Simulation summary

Within HSE06, Tc substituting for Ti in rutile (TiO2) (net spin moment: 2 μB for charge +1, 3 μB for charge 0) (remark: depends on the cell's size; the host also self-traps holes; from an extrapolated curve; such barriers missed their lab check, and real ones can be far lower) is found to have a height of the crossing point above the initial-state minimum in the configuration coordinate diagram, hole capture at q = 0 of 0.15 eV.